crystal & space group & system & theory & remark & electron band mass [mₑ] & measured \\
\hline
GeTi3O8 & #149 & ε_[0001] = -1.5%, uniaxial & r2SCAN & - & 1.60 & - \\
SnGeO4 & #109 & -1.5% equibiaxial strain in (001) & r2SCAN & - & 0.22 & - \\
GeSi3O8 & C2 & +1% biaxial strain in the (001) plane & GLLB-SC & - & 0.73 & - \\
CdBiS2Cl & #62 & - & PBE & - & 0.37 & - \\
BaCa3O4 & #12 & - & PBE & doubtful & 0.55 & - \\
Mg2ZnO3 & #164 & ε_[0001] = +0.8%, uniaxial & r2SCAN+D4 & - & 0.34 & - \\
Ga2AlAs3 & #186 & - & optB88-vdW & - & 0.03 & - \\
In8P3As5 & Amm2 & - & r2SCAN & - & 0.03 & - \\
Li2PdH4 & I4/mmm & - & PBEsol & - & 0.33 & - \\
InAlO3 & R3c & - & r2SCAN+D4 & - & 0.30 & - \\
NaLaTi2O6 (sodium lanthanum titanate) & #121 & 8 GPa & optB88-vdW & doubtful & 0.68 & - \\
GaAl3N4 & #8 & -1% equibiaxial strain in (001) & PBE & - & 0.28 & - \\
GeSi2N4 & Pm & -1% biaxial strain in the (001) plane & PBE & - & 0.40 & - \\
Pb2HfTiO6 & #25 & ε_[010] = +2%, uniaxial & PBEsol & doubtful & 1.08 & - \\
MgZnO2 & P3m1 & +0.5% biaxial strain in the (0001) plane & PW91 & - & 0.26 & - \\
Cd3Br4Cl2 & P-1 & -1.2% biaxial strain in the (100) plane & r2SCAN+D3(BJ) & - & 0.32 & - \\
CdZnTe2 & #160 & -2.4% equibiaxial strain in (0001) & WC & - & 0.05 & - \\
Hf3ZrO8 & #38 & ε_[010] = -0.8%, uniaxial & PBEsol & - & 0.85 & - \\
K3TeF & Pm-3m & - & TASK & - & 0.48 & - \\
GaAl3B2As6 & Cm & -1.5% biaxial strain in the (001) plane, other dimensions held & revPBE & - & 0.24 & - \\
wurtzite zinc oxide & #186 & - & PBE & - & 0.13 & electron mass 0.24 m_e (298 K) \\
SrPbSc4O8 & #38 & - & r2SCAN & - & 0.90 & - \\
Zr3Se2S4 & #2 & - & TASK & doubtful & 0.63 & - \\
KCaCO3F & #187 & +2% (0001) biaxial strain, out-of-plane dimension fixed & PBE & - & 0.61 & - \\
wurtzite gallium phosphide & #186 & -1% equibiaxial strain in (0001) & TASK & - & 0.34 & unstrained GaP (F-43m): electron mass 0.34 m_e (300 K, optical) \\
Si5GeN8 & #6 & +3% equibiaxial strain in (001) & PBE+D3 & - & 0.51 & - \\
Cu2ScAlO4 & C2/m & on the lattice of Cu2InAlO4 & PBE & - & 0.63 & - \\
CdZn2S2Te & #44 & cell parameters taken from MgZn2S2Te & r2SCAN+D3(BJ) & - & 0.14 & - \\
Ge4S2SeTe & Cm & - & r2SCAN & - & 0.24 & - \\
21R-silicon carbide & - & +0.8% equibiaxial strain in (0001) & GFN1-xTB (tight binding) & - & 0.58 & unstrained SiC (alpha, wurtzite, P63mc): electron mass 0.6 m_e (300 K) \\
WMoSe2Te2 & #156 & -1.5% (0001) biaxial strain, out-of-plane dimension fixed & PBE+D3(BJ) & doubtful: the k-points may have missed a band edge, or a crossing of bands & 0.43 & - \\
GaAlO3 & #161 & +1.6% equibiaxial strain in (0001) & WC & - & 0.31 & - \\